GGA-PBEsol run on cobalt aluminum oxide (CoAlO₃) (space group R-3), (11-20) surface plane, 7.2-Å-thick slab (remark: doubtful: the gap is so narrow that the bands may be crossed or inverted) finished: calculated band gap Eg = 0.13 eV
r²SCAN+D3(BJ) run on magnesium zinc chloride (Mg₂ZnCl₆) (space group C2/m), 2D sheet, 2-layer stack finished: electron affinity = 2.75 eV
GGA-PBEsol run on tantalum tungsten oxide (TaWO₄) (space group Cmmm), (010) surface plane, 10.6-Å-thick slab (remark: doubtful) finished: electronic density of states near the Fermi level (within about 0.2 eV) = 0.412 states/eV per atom
r2SCAN meta-GGA run on tungsten molybdenum silicide (W₂MoSi₆) (space group I4/mmm) finished: calculated band gap Eg = 0.00 eV
HSEsol run on α-TiCl₃, 2D sheet, 2-layer stack finished: maximum local spin moment = 0.910 μB
GGA-PBEsol run on C15 Al₂Sc, neutral aluminum-on-scandium antisite defect (Al_Sc), 24-atom cell, Sc-rich growth conditions finished: energy of formation = 2.46 eV
GGA-PBE run on CdO (space group F-43m), (110) surface, 9.1 Å film finished: surface formation energy = 0.70 J/m2; vs measured: CdO (Fm-3m): mean surface energy = 0.5 J/m² (rough surface enthalpy from heat of dissolution of powder, heat of solution calorimetry)
GGA-PBEsol run on gallium indium nitride (Ga₂InN₃) (space group P-3m1), lead on the indium site (Pb_In), 1 out of 4 finished: calculated highest occupied to lowest unoccupied eigenvalue gap = 0.000 eV
r2SCAN meta-GGA run on PtAgCu2 (space group Pmm2), (110) surface, 6.6 Å film finished: surface formation energy = 1.29 J/m2
GGA-PBE run on InAlGaScO₆ (space group R3) finished: effective mass of electrons = 0.35 m0
r2SCAN meta-GGA run on NbWSe4 (space group P-6m2) finished: electronic density of states near the Fermi level (within about 0.4 eV) = 0.379 states/eV per atom
r2SCAN meta-GGA run on yttrium lutetium aluminum oxide (Y₃Lu₂AlO₉) (space group P31m) finished: crystallographic density Dx = 6.725 g cm⁻³, avg. NN distance rNN = 2.059 Å, a-axis length = 6.123 Å, c lattice constant = 5.989 Å, average distance from Lu to its 4 nearest neighbors = 2.248 Å, average distance from Al to its 4 nearest neighbors = 1.780 Å
GGA-PBEsol run on zirconium tantalum oxide (ZrTaO₄) (space group I4₁md) finished: heat of formation = -3.05 eV per atom
LAK run on trigonal Te (space group P3₂21), (0001) surface plane, 9.9-Å-thick slab (remark: doubtful: it includes the strain energy of another functional's geometry) finished: surface formation energy = 0.41 J/m2
GFN1-xTB (tight binding) run on Si₂CGe (space group R3m) finished: electronic density of states near the Fermi level (within about 0.4 eV) = 0.102 states/eV per atom
r2SCAN meta-GGA run on titanium molybdenum germanide (TiMo₃Ge₈) (space group Pm) finished: electronic density of states near the Fermi level (within about 0.4 eV) = 0.341 states/eV per atom